Computed values

Q: What does rev-vdW-DF2 give for O adsorbed on the Ir(211) surface with 1.6 preadsorbed EtCp ligands per nm² (slab cell with a surface area of 1.82 nm²)?
A: The d_min(O–Ir), adsorbate O to surface Ir is 1.92 Å.

Q: What does r2SCAN meta-GGA give for a Zn atom (bonded to 4 O; 2.86 Å from the defect) at an O vacancy holding two H (charge +2; as one H on metal and a hydroxyl; the missing O was bonded to 4 In; nearest metals In at 2.2 Å, In at 2.2 Å, In at 2.5 Å, Zn at 3.0 Å and In at 3.1 Å) in amorphous InGaZnO_x (In/Ga/Zn molar ratio 2/1/3) (remark: not checked against measurements; a learned potential made the glass; includes a lasting rearrangement of the glass; without the cell's charged background, about 0.2 eV higher per unit of positive charge; with the core hole its sign may differ)?
A: The initial-state Zn 1s core-level shift (CLS) from the mean Zn binding energy in the defect-free film is 0.07 eV and the initial-state chemical shift of the Zn 1s XPS binding energy from the same atom's defect-free value is 0.02 eV.

Q: What does r2SCAN meta-GGA give for an O atom (bonded to 1 In and 2 Zn; to 2 In and 2 Zn without the defect; 3.93 Å from the defect) at an O vacancy holding one H (charge -1; as H on metal; the missing O was bonded to 1 In and 3 Zn; nearest metals Zn at 1.3 Å, In at 2.0 Å, Zn at 2.1 Å, Zn at 2.3 Å and Zn at 3.1 Å) in amorphous oxide of In and Zn in the atomic ratio 1:3 (remark: not checked against measurements; a learned potential made the glass; it may ionize in a larger cell; metals trap two of the electrons, and in HSE06 such forms are almost never as stable as charge +1; without the cell's charged background, about 0.2 eV higher per unit of positive charge; with the core hole its sign may differ)?
A: The initial-state O 1s core-level shift (CLS) from the mean O binding energy in the defect-free film is -0.14 eV and the initial-state chemical shift of the O 1s XPS binding energy from the same atom's defect-free value is -0.45 eV.

Task: estimate the ωB97X-D3(BJ) result for the transition state of the gas-phase abstraction Sc(MeCp)3 + OH → Sc(cyclo[C(CH2)CHCHCHCH])(MeCp)2 + H2O (reaction path with 2S+1 = 2).
Answer: magnitude of the imaginary wavenumber 1458 cm-1, r_Sc–O (extra reactant–reactant bond) 2.10 Å, MBO(Sc–O) for the additional bond between reactants 1 and 2 0.64, Σq_Hirshfeld (atoms of reactant 1) 0.13 e and excess of spin-up over spin-down electrons on the first reactant's atoms 0.95

Task: estimate the harmonic transition-state theory on RPBE//rev-vdW-DF2 result for the AlH(CH₃)₂I* + Cu* → Al(CH₃)₂I* + CuH* step on Al/Cu-terminated θ-phase CuAl₂(101) (remark: an adsorbate has partly split; further bonds break past the saddle).
Answer: log10 k_b (s⁻¹ per site, unit coverages) at 300 °C 11.2

Task: estimate the r2SCAN meta-GGA result for C at the As position complexed with Si at the Ga position in zinc-blende GaAs (charge 0, C3v symmetry, local vibrational mode: the 2nd highest of 4, 2-fold degenerate).
Answer: KE(defect C)/KE(mode) 0.92 and KE(defect Si)/KE(mode) 0.04

Task: estimate the HSE06 hybrid DFT result for Cd at the Ga position complexed with In at the Ga position in wurtzite GaN (charge +1, spin 1, about C1 symmetry, nucleus: Ga with 4 N at 1.94 Å, 3.9 Å from the atom with the most spin).
Answer: nuclear quadrupole coupling constant (NQCC) of gallium-69 9.76 MHz, EFG asymmetry (V_xx − V_yy)/V_zz 0.51, net spin within the atom's Voronoi cell -0.005 electrons, l = 0 projected spin population in the atom's PAW sphere -0.005 electrons, spin-up minus spin-down p occupation in the atom's PAW sphere -0.006 electrons and atomic d spin population ρ_d (PAW sphere) 0.009 electrons

Q: What does HSE06 hybrid DFT give for migration of the Ni interstitial in fluorite CaF₂ (path: the lowest for long-range travel, charge 0) (remark: not checked against measurements)?
A: The lowest principal value of the migration dipole tensor, P_saddle − ⟨P_ground⟩ with the ground state averaged over its orientations (positive when it dilates the lattice) is -8.3 eV, the middle principal value of the elastic dipole difference between the transition state and the orientational average of the ground state, positive for expansion is -5.5 eV and the largest eigenvalue of ΔP_ij = P_ij(saddle) − ⟨P_ij(ground state)⟩ averaged over orientations (positive for lattice expansion) is -3.0 eV.

Q: What does PW6B95-D3(BJ)//ωB97X-D3(BJ) give for the gas-phase abstraction Cu(Me-amd) + NH2 → Cu(CH3NC(CH3)NCH2) + NH3 (Me-amd: N,N'-dimethylacetamidinate) (remark: the same calculation in ωB97M-V missed its lab check on activation energies; the saddle lies below the separated products)?
A: The 298 K activation enthalpy for the doublet channel measured from the separated-reactant asymptote is -130.9 kJ/mol.

Task: estimate the r2SCAN+rVV10 result for the band of the symmetric Mo-C stretch of C bonded to three Mo, O and W (mixed with the skeletal bend at C bonded to three Mo, O and W; the higher in wavenumber of 2 such; one mode per cell) at the reacting site after the step W(CO)6 → W(CO)5* + CO* on adsorbate-free Mo(110) (1.1 nm² per periodic cell) (remark: not checked against measurements; the product may have lower forms).
Answer: IR intensity per cell with the field normal to the surface 9.8 km/mol

Q: What does HISS give for N_O near the Al₂O₃/Al₀.₂₅Ga₀.₇₅N(0001) interface (1.0 Å into the amorphous Al2O3 from interface 1, the Ga face, (0001), of Al0.25Ga0.75N against Al2O3, at a site bonded to 2 Al + 1 Ga, Fermi level at the VBM of Al0.25Ga0.75N, against N2 molecules and O2 molecules) (remark: one site in one model; not converged with the cell's size; not checked against measurements)?
A: The formation energy (q = +1) is 3.60 eV.

Q: What does r2SCAN+rVV10 give for rock-salt MgO with 2 Zr for Mg and 2 Mg vacancies per 16 formula units (most stable configuration found, cell and ions fully relaxed, C2/m symmetry) (remark: not checked against measurements)?
A: The average bond length d_av of Mg is 2.092 Å, the smallest nearest-neighbor distance around Mg is 1.989 Å, the effective number of nearest neighbors around Mg is 5.8, the max. Mg displacement from ideal site is 0.15 Å, the average bond length d_av of Zr is 2.091 Å and the smallest nearest-neighbor distance around Zr is 1.985 Å.

Q: What does r2SCAN meta-GGA give for an excess Sn atom in non-crystalline Ta₃N₅ (q = +2, average of the lowest-energy sites of the cells) (remark: this method missed its lab check; a learned potential made the glass)?
A: The NN distance around Sn is 2.21 Å.

Task: estimate the rev-vdW-DF2 result for an ordered monolayer of the thiol C6HF5S (R-SH → RS* + H*, R = pentafluorophenyl, H* on a surface anion) on adsorbate-free monoclinic WO₃(001) surface (1.84 molecules per square nanometre, with 1 in the computational cell) (remark: not checked against measurements; protons moved, so the layer isn't quite the equation's product).
Answer: energy of reaction per attached molecule starting from the unfunctionalised substrate and the gas (negative if downhill) -0.91 eV and monolayer formation energy per unit area from the uncoated surface and the gas (negative if favourable) -1.7 eV/nm²

Q: What does ωB97M-V/C-PCM//B3LYP-D4 give for the aqueous cleavage of the Si-C bond of SiF3-C≡CH (a cluster model of a low-k film, as made or after a plasma) by water (associative reaction in pure water with 3 more waters included explicitly) (remark: this method missed its lab check; in ωB97M-V/SMD it lies below a neighboring minimum, so is no barrier from that side)?
A: The Gibbs free energy change from the isolated reactants to the second transition state (hydrogen transfer) at 25 °C is 12.9 kJ/mol.

Q: What does HSE06 ΔSCF on r2SCAN+rVV10 geometries give for a surface Ti atom (bonded to 5 O, and to N of the adsorbate; 1.6 Å below the adsorbate-free surface's top heavy atom; one of 2 alike) beside intact adsorbed N2H4 on hydroxylated anatase TiO₂(001) slab with 4.7 terminally bound OH per nm² of surface (surface coverage 0.78 nm⁻²) (remark: the real surface's full reconstruction is left out; its calibration, in a metal, may not carry over; less sure for a transition metal in a compound)?
A: The binding energy E_b of the titanium 2p3/2 level with respect to the vacuum level of the surface without adsorbates (calibrated to one measured line) is 463.67 eV.

Q: What does HSE06 hybrid DFT give for Ge at the Si position complexed with Sn at the Si position in alpha-quartz SiO₂ (μ_tot(q = 0) = 0 μB, μ_tot(q = -1) = 1 μB) (remark: the same atoms are lower as another defect)?
A: The offset ΔQ of the potential energy curve minima for charge states 0 and -1 is 5.72 amu^½ Å and the peak atomic displacement for the 0/-1 charge-state pair is 0.63 Å.

Q: What does ωB97M-V/SMD//B3LYP-D4 give for acidic Si–O hydrolysis (cluster: Si(OSiH₃)(OH)₂-OSiH₃, model for: SiO₂, etchant: aq. H₃O⁺) (4 extra explicit H2O, [etchant] = 1 M, associative pathway) (remark: this method missed its lab check; probably too high, as the hydronium must stay beside the bond)?
A: The electronic complexation energy (reactant complex minus separated reactants) is -43.0 kJ/mol, the ΔE_elec of TS1 (Si-O formation) vs. separated reactants is -6.2 kJ/mol, the electronic energy of the first intermediate (adduct) relative to the separated reactants is -3.8 kJ/mol, the relative electronic energy of TS2 (H transfer, separated reactants as zero) is 12.4 kJ/mol, the electronic energy of the second intermediate (adduct) relative to the isolated reactants is 7.7 kJ/mol and the electronic energy of the adduct (third intermediate) referenced to the infinitely separated reactants is 9.0 kJ/mol.

Q: What does PBEsol on r2SCAN geometries give for migration of the Re interstitial in hexagonal Pd₂Si in No. 189?
A: The transition-state rhenium magnetic moment is 0 μB.

Q: What does LAK on r2SCAN geometries give for an O atom (bonded to 1 In, 1 Ga and 2 Zn; to 1 In, 1 Ga and 1 Zn without the defect; 3.41 Å from the defect) at an O vacancy (charge 0; the missing O was bonded to 1 In, 1 Ga and 2 Zn; nearest metals In at 1.6 Å, Ga at 1.9 Å, Zn at 2.1 Å, Zn at 2.1 Å and Zn at 3.5 Å) in amorphous InGaZnO_x (In/Ga/Zn molar ratio 1/3/6) (remark: such values missed their lab check; a learned potential made the glass)?
A: The ¹⁷O quadrupole coupling constant (C_Q) is 3.35 MHz.

Task: estimate the LAK on r2SCAN geometries result for an O atom (neighbours Zn at 1.90 Å (which has 4 O), Zn at 1.95 Å (4 O), Zn at 1.97 Å (4 O), Zn at 2.10 Å (4 O); 3.32 Å from the defect) at an O vacancy with one H 2.2 Å away (charge 0; as H on metal; the missing O was bonded to 4 Zn; the metals nearest to the vacant site are Zn at 1.5 Å, Zn at 2.3 Å, Zn at 2.9 Å, Zn at 3.1 Å and Zn at 3.2 Å) in amorphous InGaZnO_x (In/Ga/Zn molar ratio 1/1/4) (remark: a learned potential made the glass; it may ionize in a larger cell; this form is never the stable one in HSE06).
Answer: site-projected s spin magnetisation (PAW sphere) 0.005 electrons and on-site p spin magnetisation within the PAW radius 0.035 electrons

Q: What does HSE06 hybrid DFT give for interstitial O near the interface of Hf0.5Zr0.5O2/SiO2 on Si(001) (2.8 Å into the amorphous Hf0.5Zr0.5O2 from interface 2, the first interface of SiO2 with Hf0.5Zr0.5O2, bonded to 2 Hf + 1 Zr at charge -2, Fermi level at the VBM of Si, against O2 molecules) (remark: one site in one model; the defect moves or rebonds away from this site; not checked against measurements)?
A: The formation energy (q = -2) is -2.28 eV.

Task: estimate the GGA-PBEsol result for the band of the symmetric Mo-F stretch of F bonded to Mo (one mode per cell) at the reacting site after the step O-H* + MoF6 → O-MoF5* + HF on hydroxylated m-HfO₂(1̄11) with 2.3 terminal and 2.3 bridging OH groups per nm² (1.3 nm² per periodic cell) (remark: other bonds also changed, which the equation doesn't show; the product may have lower forms).
Answer: mean internuclear distance r of the bonds taking part in the stretch 1.843 Å

Q: What does RPBE give for hexagonal ZnO in No. 186 (wurtzite-type, uniaxial deformation normal to (112̄0) without Poisson relaxation) (remark: not checked against measurements; in r2SCAN an instability sets in before the peak)?
A: The theoretical strength in uniaxial strain, taken at the first true-stress peak is 19.8 GPa and the engineering tensile strain at peak stress is 21 %.

Q: What does r2SCAN+rVV10 give for a freestanding ZrO₂ membrane with (100) faces and 6 cation layers, derived from the antipolar orthorhombic Pbca polymorph (orientation given for a 10.1 × 5.3 × 5.1 Å bulk cell, each surface carrying 2 adsorbed NH₃ per 27 Å²) (remark: not checked against measurements; the bare film is only metastable; sensitive to the arrangement of H)?
A: The ΔIP vs. bare film (bulk VBM reference, mean of both surfaces) is -3.12 eV.

Q: What does r2SCAN meta-GGA give for a Zn atom (bonded to 4 O; 3.02 Å from the defect) at interstitial H (charge -1; as a hydroxyl; nearest metals In at 2.5 Å, Zn at 2.6 Å, In at 2.7 Å, In at 2.7 Å and Zn at 2.8 Å) in amorphous InGaZnO_x (In/Ga/Zn molar ratio 1/2/1) (remark: such values missed their lab check; a learned potential made the glass; it may ionize in a larger cell; metals trap two of the electrons, and in HSE06 such forms are almost never as stable as charge +1; includes a lasting rearrangement of the glass)?
A: The ⁶⁷Zn quadrupolar coupling constant C_Q is -22.2 MHz and the electric-field-gradient (EFG) asymmetry η is 0.49.

Q: What does r2SCAN+rVV10 give for the band of the symmetric N-H stretch of weakly hydrogen-bonded NH2 bonded to Hf and Si (the higher in wavenumber of 2 such; one mode per cell) at the reacting site before the step N-HfCl(NH2)2* + NH3 → N-Hf(NH2)3* + HCl (earlier: HfCl4 binds at N-H and loses Cl as HCl, then NH3 replaces the grafted group's Cl with NH2, releasing HCl (twice)) on β-Si₃N₄(0001) functionalized with NH₂ at 6.0/nm² and NH at 6.0/nm² (1.5 nm² per periodic cell) (remark: such values missed their lab check in r2SCAN+rVV10; rough for a hydrogen-bonded group)?
A: The anharmonic frequency (Morse estimate) is 3340 cm-1.

Q: What does LAK on r2SCAN geometries give for an O atom (bonded to 4 Zn; 3.99 Å from the defect) at an O vacancy (charge 0; the missing O was bonded to 1 In and 3 Zn; nearest metals Zn at 1.7 Å, In at 1.8 Å, Zn at 2.1 Å, Zn at 2.2 Å and Zn at 3.2 Å) in amorphous oxide of In and Zn in the atomic ratio 1:5 (remark: such values missed their lab check; a learned potential made the glass; includes a lasting rearrangement of the glass)?
A: The ¹⁷O quadrupole coupling constant (C_Q) is 2.49 MHz.

Task: estimate the r2SCAN meta-GGA result for interstitial Br in CoSi in P213 (most stable site, Br next to 3 Co and 3 Si, host Co displaced off the lattice sites, Br taken from Br2 gas) (remark: not checked against measurements; the small cell strains the interstitial, raising its energy).
Answer: solution energy without ZPE correction 11.12 eV and heat of solution with zero-point correction 11.15 eV

Task: estimate the DD-PBE0 on HSE06 geometries result for Ga on Hf's site next to Ti on Hf's site in HfZrO4 in Pc (polar orthorhombic phase, Hf and Zr in alternate (001) planes, charge 0, spin 1/2, about C1 symmetry, nucleus: Ti with 7 O at 1.85 to 2.38 Å, part of the defect, 1.85 Å from the atom with the most spin) (remark: transition-metal guests' couplings missed their lab check; a lower, rearranged state exists; the orbital term is left out, and may be large).
Answer: ⁴⁷Ti anisotropic hyperfine coupling b (A∥ = a + 2b) 0.21 MHz

Task: estimate the HSE06 on r2SCAN geometries result for a Ga atom (bonded to 5 O; 3.88 Å from the defect) (the higher in coupling of 2 such) at an O vacancy (charge 0; the missing O was bonded to 3 Ga; nearest metals Ga at 1.4 Å, Ga at 1.6 Å, Ga at 2.8 Å, Ga at 3.2 Å and Ga at 3.4 Å) in amorphous oxide of In and Ga in the atomic ratio 1:5 (remark: such values missed their lab check; a learned potential made the glass).
Answer: nuclear quadrupole coupling constant C_Q of ⁷¹Ga 15.7 MHz

Task: estimate the r2SCAN+rVV10 result for the band of the rock of CH3 bonded to Si (mixed with the antisymmetric Si-C stretch of CH3 bonded to Si; the 3rd highest in wavenumber of 3 such; 3 modes per cell) at the reacting site after the step O-H* + SiMe3(NMe2) → O-SiMe3* + HNMe2 on Si(100)-2×1 saturated with one OH and one H per dimer (OH groups aligned on one side of the row) (1.2 nm² per periodic cell) (remark: not checked against measurements; the product may have lower forms).
Answer: IR intensity per cell with the field normal to the surface 0.2 km/mol